Computed values

At the RPA@PBEsol//r2SCAN+rVV10 level, SiMe3(NMe2) adsorbed on α-cristobalite SiO2(101) with 4.9 Si-CH3 per nm² (coverage 0.61 per nm², intact) (remark: not checked against measurements) shows an E_ad (negative values indicate attraction to the surface) of -0.29 eV.
According to ωB97M-V//r2SCAN+rVV10, N2/Si(100)-(2×1)-H (one H bonded to each dimer atom) (coverage 0.85 per nm², intact) (remark: not checked against measurements) has an E_ad (negative values indicate attraction to the surface) of -0.13 eV.
At the HSE06-D3//r2SCAN+rVV10 level, adsorbed WCl6 on hydroxylated alpha-Al2O3(0001), 15.3 bridging OH/nm² (coverage 0.73 per nm², intact) (remark: not checked against measurements; the gap nearly closes, so it's sensitive to the cell and method) shows an E_ad (negative values indicate attraction to the surface) of -0.69 eV.
At the optB88-vdW//rev-vdW-DF2 level, atomic F adsorbed on Mo(321) precovered with 7.2 F per nm² (1.11 nm² cell) (remark: the same calculation in rev-vdW-DF2 missed its lab check on clean surfaces) shows an adsorption energy, with more negative values meaning stronger binding of -5.19 eV and a change in adsorption energy relative to the clean surface (positive = weaker binding) of 0.60 eV.
According to RPA@PBEsol//r2SCAN+rVV10, Mo(CO)6 adsorbed on amorphous HfO2 with 6.7 OH per nm² (coverage 0.84 per nm², intact) (remark: not checked against measurements; one small patch, and a learned potential made the glass) has an E_ad (negative values indicate attraction to the surface) of -0.58 eV.
According to RPBE//rev-vdW-DF2, Ru(0001) with adsorbed CH2NH (remark: the same calculation in rev-vdW-DF2 missed its lab check) has an adsorption energy, with more negative values meaning stronger binding of -1.05 eV and a reaction energy to form it from the gases CH4, NH3 and H2 of 1.41 eV.
At the vdW-DF2 level, MoO2Cl2 adsorbate on a clean TiN(100) substrate (coverage 0.86 per nm², intact) (remark: the same calculation in r2SCAN+rVV10 missed its lab check) shows an E_ad (negative values indicate attraction to the surface) of -3.79 eV.
According to HSE06-D3//r2SCAN+rVV10, HF(ads) on bare β-phase Si3N4(10-10) (coverage 0.76 per nm², intact) (remark: not checked against measurements; at best metastable, as a reacted form is lower in r2SCAN+rVV10) has an E_ad (negative values indicate attraction to the surface) of -0.63 eV.